Hf3Zn (space group Pm-3m) by DFT (r2SCAN) -> Im ε_inter at ħω = 3 eV 12, Im ε_inter at ħω = 5 eV 7.8
NiRuP (space group F-43m) by DFT (r2SCAN) -> bulk elastic modulus 240 GPa
Tl2Mn2TiS6 (space group C2/m) by DFT (r2SCAN) -> DOS at EF 0.44 per eV per atom
Tm2Te3 (space group Fddd) by r2SCAN+rVV10 -> elastic stiffness constant C11 63.6 GPa, elastic stiffness constant C12 17.2 GPa, elastic stiffness constant C13 26.6 GPa, elastic stiffness constant C22 90.4 GPa, elastic stiffness constant C23 14.0 GPa, elastic stiffness constant C33 78.3 GPa